Calculated properties

## Al3BP2As2 (Pmm2), neutral P-on-B antisite, 72-atom cell
LDA results
calculated gap between filled and empty levels: 0.000 eV

## ZrSnTeS3, Bi on the S site (Bi_S) (site 1 of 3) in a sheet, substituted fraction x = 1/18
HSE06 results
remark: doubtful: the step to a band edge, which was taken from another method's bands, may not hold here
calculated gap between filled and empty levels: 0.000 eV